- amorphous SiO2 with 4.1 OH per nm², C atom (bonded to H and 2 C; one of 4 alike) of intact adsorbed MgCp2, coverage 0.69 per nm²: r2SCAN ΔSCF on r2SCAN+rVV10 geometries (remark: its lab check passed, but had no case like this; one small patch, and a learned potential made the glass; the surface is metastable, as it has a lower form; partly dissociated, with a bond stretched by over 18%) core-level C 1s binding energy (from the vacuum level of the adsorbate-free surface, calibrated to one measured line) 288.72 eV